## RuO₂(100)(O-terminated)/HfO₂(001)/RuO₂(100)(O-terminated) supercell in short circuit, with HfO₂ in the monoclinic P21/c phase, 8 cation planes thick, clamped to the polar phase's lattice, twofold axis a along the polar phase's long axis, rutile RuO2 strained to fit the film, single domain
PBEsol with a finer k-mesh on r2SCAN+rVV10 geometries results
remark: the same calculation in HSE06 missed its lab check; an electrode reconstructed; an interface reacted
electron barrier (mean of both interfaces): 2.59 eV
hole barrier (mean of both interfaces): 1.46 eV

## YAG (yttrium aluminium garnet), Nb atom occupying an Y lattice site, using elemental reference phases for the atomic chemical potentials
DFT-HSE06 results
remark: a hybrid suits this metal reservoir poorly; not checked against measurements
formation energy with Fermi level in mid gap: 3.62 eV
most stable charge with Fermi level in mid gap: 1 e
formation energy with Fermi level at valence band top (charge +2): -2.19 eV
formation energy with Fermi level at valence band top (charge +1): 0.47 eV
formation energy with Fermi level at valence band top (charge 0): 4.63 eV
formation energy with Fermi level at valence band top (charge -1): 10.58 eV

## 4H-carborundum (P6₃mc), interstitial Ag, 4H polytype, charge 0, spin 1/2, about Cs symmetry, nucleus: Si with 4 C at 1.87 to 1.90 Å and 1 Si at 2.55 Å, 2.55 Å from the atom with the most spin, mean of 2 alike
DD-PBE0 on HSE06 geometries results
remark: this charge is never the stable one; the isotropic part lacks core polarization
isotropic ²⁹Si hyperfine coupling a: -30.2 MHz
axial ²⁹Si hyperfine coupling b (A∥ = a + 2b): -0.54 MHz

## amorphous W₃₆Si₁₄N₅₀ with one W atom replaced by Pt, site-averaged
RPBE on r2SCAN geometries results
remark: not checked against measurements; a learned potential made the glass; other atoms move most in some hops; some hops don't start from their lowest state; only 2 sites gave a value; sites were chosen for an easy hop of the host's atom
barrier to hop into a neighbouring W vacancy: 0.89 eV

## the reaction CH2OH* → CHOH* + H* on Al-terminated NiAl(100)
harmonic transition-state theory on rev-vdW-DF2 results
remark: this method missed its lab check on barriers
log10 of the forward rate constant in s⁻¹ (200 °C): -1.0
log10 of the forward rate constant in s⁻¹ (300 °C): 1.6
log10 of the forward rate constant in s⁻¹ (400 °C): 3.3
log10 of the backward rate constant in s⁻¹ (300 °C, per site at unit coverages): 2.9

## zinc-blende ZnS, pair made of the S vacancy and a Cl atom occupying a S lattice site, charge +1, atom: Zn with 2 S at 2.47 Å, 1 Cl at 2.85 Å and 2 Zn at 2.85 Å, 1.5 Å from the defect
DFT-r2SCAN results
Bader charge of Zn (ground state): 0.46 e
change in the Bader charge of Zn (from the perfect crystal): -0.48 e

## α-quartz SiO2 (P3221), Ga on Si's site next to Ga on Si's site, in its lowest form at each charge
DFT-r2SCAN results
remark: the pair may not be bound; not checked against measurements
relaxation volume (charge -2, Fermi level at the valence band top): 16.2 Å³
relaxation volume (charge -2, Fermi level at the conduction band bottom): -13.6 Å³
slope of the formation energy with tensile biaxial strain in the (001) plane (charge -2, Fermi level at the valence band top): -83 meV/%
slope of the formation energy with tensile strain under uniaxial stress along [100] (charge -2, Fermi level at the valence band top, minimum over orientations): -49 meV/%
slope of the formation energy with tensile strain under uniaxial stress along [100] (charge -2, Fermi level at the valence band top, maximum over orientations): -26 meV/%

## amorphous indium-zinc oxide (1:3 In:Zn), In atom (bonded to 5 O; 3.09 Å from the defect) at interstitial H (charge +1; as a hydroxyl; nearest metals Zn at 2.4 Å, In at 2.5 Å, Zn at 2.5 Å, In at 2.6 Å and Zn at 3.0 Å)
HSE06 on r2SCAN geometries results
remark: such values missed their lab check, which had only other elements; a learned potential made the glass
quadrupole coupling C_Q of ¹¹⁵In: -289 MHz

## surface reaction HfI₄* + SiH₃* → HfI₃* + SiH₃I* on the Si-terminated HfSi(210) surface (axes b < c < a)
optB88-vdW//rev-vdW-DF2 results
remark: this method puts whole depositions too far uphill
reaction energy (each species adsorbed separately): 0.30 eV

## the reaction Ir(CH2CHCHCH2)(Cp)* + O* → Ir(cyclo[CCHCHCHCH])(CH2CHCHCH2)* + OH* on Ir(100)
r2SCAN+rVV10//rev-vdW-DF2 results
remark: this method puts whole depositions too far uphill; an adsorbate's ring lies on the surface, and has nearly left its metal
reaction energy (each species adsorbed separately): -4.62 eV

## wurtzite aluminium nitride (P6₃mc), Mn atom occupying an Al lattice site, charge -1, spin 5/2, about C3v symmetry, nucleus: Mn with 4 N at 2.06 to 2.08 Å, part of the defect and with the most spin
DD-PBE0 on HSE06 geometries results
net spin on the atom (in its Voronoi cell): 4.519 electrons

## monoclinic gallium sesquioxide, pair made of the Ga vacancy and an In atom occupying a Ga lattice site, q = -3, on the Ga site (4 O, 1.84–1.87 Å), the Ga site (4 O, 1.84–1.87 Å), the Ga site (4 O, 1.84–1.87 Å) and the Ga site (6 O, 1.94–2.08 Å)
DFT-r2SCAN results
remark: such values missed their lab check, which had only other elements
initial-state Ga 2p binding-energy shift from the perfect crystal (one atom 1.5 Å from the defect's centre): -1.14 eV
initial-state Ga 2p binding-energy shift from the perfect crystal (one atom 1.9 Å from the defect's centre): -1.42 eV

## tantalum trialuminide (I4/mmm), D022, (001)[010] shear superimposed on a fixed hydrostatic tension of 2 GPa, all other stress components relaxed, stress and strain taken as increments from the hydrostatic state
DFT-r2SCAN results
remark: past the first instability in r2SCAN
shortest Ta-Al distance (among the unstrained crystal's neighbours, at the highest stress): 2.67 Å
longest Ta-Al distance (among the unstrained crystal's neighbours, at the highest stress): 3.59 Å
shortest Al-Al distance (among the unstrained crystal's neighbours, at the highest stress): 2.63 Å
longest Al-Al distance (among the unstrained crystal's neighbours, at the highest stress): 3.41 Å

## the reaction SiH2I2* → SiHI2* + H* on Si-terminated NbSi2(10-12) precovered with 7.8 CH3 per nm², 1.53 nm² cell
harmonic transition-state theory on RPBE//rev-vdW-DF2 results
remark: the surface itself rearranges; an adsorbed state may be short-lived; it may split as it lands; the layer rearranges into a higher form than its reference, and a lower one may exist; may include a further rebuilding of the surface; the reactant is unbound in this method, so this means little
log10 of the forward rate constant in s⁻¹ (200 °C): -10.2
log10 of the forward rate constant in s⁻¹ (300 °C): -6.3
log10 of the forward rate constant in s⁻¹ (400 °C): -3.5

## perovskite SrTiO3 with 1 Ba for Sr and 1 Hf for Ti in 8 formula units, one quasi-random cell, stress-free, space group R3, pseudocubic axes a ≤ b ≤ c
r2SCAN+rVV10 results
remark: not checked against measurements
lattice constant a: 3.938 Å
lattice constant b: 3.938 Å
lattice constant c: 3.938 Å
volume per formula unit: 61.06 Å³
mean bond angle at the anions that join octahedra: 169.9 degrees

## ordered In₀.₇₅Al₀.₂₅As (P4̄3m), Er atom occupying an Al lattice site, ordered alloy, chemical potentials referenced to the elemental phases
r2SCAN+rVV10 with HSE06 band edges results
remark: the guest's 4f shell is frozen; not checked against measurements
formation energy with Fermi level in mid gap: -0.76 eV
most stable charge with Fermi level in mid gap: 0.00 e

## baddeleyite-type hafnium(IV) oxide, pair made of the O vacancy and a Ba atom occupying a Hf lattice site, O site in a shell of 3 Hf, mean radius 2.08 Å, charge states 0 and -1 with net moments of 0 μB and 1 μB respectively
DFT-r2SCAN results
remark: from an extrapolated curve; such barriers missed their lab check, and real ones can be far lower
Marcus capture barrier (electron capture at charge 0): 0.06 eV

## Ti₂AlN (P6₃/mmc), vacancy-mediated Re diffusion, substitutional on the Al site, paired with V_Al
RPBE on r2SCAN geometries results
remark: the same calculation in r2SCAN missed its lab check
activation energy of diffusion at a fixed vacancy concentration: 1.01 eV

## Al(acac)(CH3)2 adsorbed on Mo(111), acac: acetylacetonate
r2SCAN+rVV10//rev-vdW-DF2 results
remark: the same calculation in rev-vdW-DF2 missed its lab check
adsorption energy (negative if bound): -4.00 eV
formation energy (against Al(s), CH4(g), H2O(g) and H2(g)): 1.37 eV

## zinc-blende gallium monoarsenide, pair made of a Mg atom occupying a Ga lattice site and a B atom occupying a Ga lattice site, charge -1, atom: B with 4 As at 2.13 to 2.18 Å, part of the defect
PBEsol ΔSCF on r2SCAN geometries results
remark: such values missed their lab check, which had only other elements; one k-point can split like atoms by about 0.3 eV
core-level B 1s binding-energy shift (relative to B on Ga's site at charge 0): -0.28 eV

## shorted FeCAP made of (001)-oriented Pca21 Hf₀.₅Zr₀.₅O₂ and (100)-oriented, oxygen-terminated RuO₂ electrodes, 8 cation planes thick, ordered alloy, rutile RuO2 strained to fit the film, abrupt single-domain model, polarization counted from cubic fluorite, with 1 O removed for each outermost cation at its top interface, polarized away from the top interface
RPBE on r2SCAN+rVV10 geometries results
remark: the same calculation in HSE06 missed its lab check; an electrode reconstructed; sensitive to spin
electron barrier (interface that the polarization points away from): 1.98 eV
electron barrier (interface that the polarization points toward): 1.59 eV
hole barrier (interface that the polarization points away from): 2.17 eV
hole barrier (interface that the polarization points toward): 2.55 eV

## amorphous gallium-zinc oxide (1:5 Ga:Zn), Zn atom (bonded to 4 O; 3.14 Å from the defect) at an O vacancy holding one H (charge +1; as H on metal; the missing O was bonded to 4 Zn; nearest metals Zn at 1.8 Å, Zn at 1.9 Å, Zn at 2.6 Å, Zn at 2.7 Å and Zn at 3.1 Å)
LAK on r2SCAN geometries results
remark: such values missed their lab check; a learned potential made the glass
quadrupole coupling C_Q of ⁶⁷Zn: 29.3 MHz

## low-density non-crystalline InGaZnO₄ (mass density 5.24 g/cm³), In atom (neighbours O at 2.03, 2.03, 2.13, 2.14 and 2.63 Å; nearest metal In at 3.36 Å; 5.6 Å from the defect) at an O vacancy holding one H (charge 0; as H on metal; the missing O was bonded to 2 Ga and 1 Zn; nearest metals Ga at 1.8 Å, Ga at 1.8 Å, In at 3.0 Å, Zn at 3.1 Å and Zn at 4.0 Å)
DFT-r2SCAN results
remark: not checked against measurements; a learned potential made the glass; this method's Ga and In couplings were 30 to 70% too small in two measured radicals; the isotropic part lacks core polarization; this form is never the stable one in HSE06
isotropic ¹¹⁵In hyperfine coupling: 38.3 MHz
principal ¹¹⁵In hyperfine value (smallest in size): 37.0 MHz
principal ¹¹⁵In hyperfine value (middle in size): 37.9 MHz
principal ¹¹⁵In hyperfine value (largest in size): 40.0 MHz

## bixbyite-structure In₂O₃(111) surface hydroxylated with 3.4 bridge-bonded OH per nm², reaction O-H* + O-In(OH)2* → (O)2In(OH)* + H2O (condensation; following O-H* + InMe3 → O-InMe2* + CH4 and then O-InMe2* + H2O → O-InMe(OH)* + CH4 and then O-InMe(OH)* + H2O → O-In(OH)2* + CH4; the grafted In is bonded to one O and one OH of the surface), 1.78 nm² surface cell
ωB97M-V//r2SCAN+rVV10 results
remark: not checked against measurements
reaction energy (to the separated products, at the best site found): 1.44 eV

## amorphous In-Ga oxide (In:Ga = 2:1), O atom (bonded to 2 In and 2 Ga; 3.93 Å from the defect) at interstitial H (charge -1; as a hydroxyl; nearest metals Ga at 2.3 Å, Ga at 2.4 Å, In at 2.6 Å, In at 2.8 Å and Ga at 3.0 Å)
DFT-r2SCAN results
remark: not checked against measurements; a learned potential made the glass; it may ionize in a larger cell; metals trap two of the electrons, and in HSE06 such forms are almost never as stable as charge +1; includes a lasting rearrangement of the glass; without the cell's charged background, about 0.2 eV higher per unit of positive charge; with the core hole its sign may differ
initial-state O 1s binding-energy shift (relative to its element's mean in the defect-free film): 0.34 eV
initial-state O 1s binding-energy shift (relative to the same atom without the defect): 0.13 eV

## PtAl2 (Fm-3m), Ni migration by the vacancy mechanism, on Al's site, paired with a vacancy of Al
RPBE on r2SCAN geometries results
remark: not checked against measurements
solute-vacancy binding energy (positive if they attract): 0.29 eV

## a-InGaZnO (In:Ga:Zn = 2:3:1), O atom (bonded to 2 In and 2 Ga at 1.88 to 2.61 Å), defect-free, melt-quenched sample 7
r2SCAN with semicore states results
remark: such values missed their lab check; a learned potential made the glass
quadrupole coupling C_Q of ¹⁷O: 4.58 MHz

## reaction Ru(CH3)Cp(CO)2* → Ru(CH3)Cp(CO)* + CO* on Ru(0001) precovered with 6.3 CH3 per nm², surface cell area 1.59 nm²
harmonic transition-state theory on optB88-vdW//rev-vdW-DF2 results
remark: the same calculation in rev-vdW-DF2 missed its lab check on clean surfaces' barriers; the layer rearranges into a higher form than its reference, and a lower one may exist; the search may have missed a lower arrangement of the layer; may be too fast, as any rise to the separated fragments isn't counted
log10 of the forward rate constant in s⁻¹ (200 °C): 10.1
log10 of the forward rate constant in s⁻¹ (300 °C): 10.5
log10 of the forward rate constant in s⁻¹ (400 °C): 10.8

## bixbyite yttrium sesquioxide, pair made of a N atom occupying an O lattice site and a Ge atom occupying an Y lattice site, most stable geometry for each charge state
DD-r2SCAN results
remark: its two charges lie on unlike sites or axes; not checked against measurements
transition level above valence band (0/-2): 5.04 eV
pressure coefficient of the transition level's height above the valence band (0/-2): 65 meV/GPa
pressure coefficient of the transition level's depth below the conduction band (0/-2): -36 meV/GPa

## aqueous Si-N acid hydrolysis of SiF₃-N(SiH₃)₂ (SiN cluster model) with H₃O⁺, no additional explicit H2O molecules, 1 mol/L etchant, associative route
ωB97M-V/SMD//B3LYP-D4 results
remark: this method missed its lab check; with so few waters the separated reactants lie too high, so the etchant seems too reactive
electronic energy of the reactant complex relative to the separated reactants: -7.4 kJ/mol
electronic energy of the first transition state relative to the separated reactants (Si-O forms): 14.6 kJ/mol
electronic energy of the intermediate relative to the separated reactants (adduct): -33.5 kJ/mol
electronic energy of the second transition state relative to the separated reactants (Si-N breaks and H transfer): 53.7 kJ/mol
electronic energy of the product complex relative to the separated reactants: -81.4 kJ/mol

## grain boundary diffusion of Nb along the Σ5 (210)[001] symmetric tilt grain boundary in fcc Rh
DFT-r2SCAN results
remark: this method missed its lab check
migration barrier of the pair of substitutional Nb and a vacancy on Rh sites (along [001]): 1.25 eV
migration barrier of the pair of substitutional Nb and a vacancy on Rh sites (along [1-20]): 1.51 eV
migration barrier of the Nb interstitial or interstitialcy (along [001]): 1.21 eV
migration barrier of the Nb interstitial or interstitialcy (along [1-20]): 1.51 eV

## (110)-oriented ZnF₂ surface, ligand transfer F* + SiCl3(CH3) → Cl* + SiFCl2(CH3), which hands Cl to a top Zn atom (originally bonded to 5 F), 1.65 nm² surface cell
rev-vdW-DF2//r2SCAN+rVV10 results
remark: r2SCAN+rVV10 missed its lab check on barriers; a more strongly bound state lies off this path
overall barrier (largest rise from any state to a later one, desorption included): 0.73 eV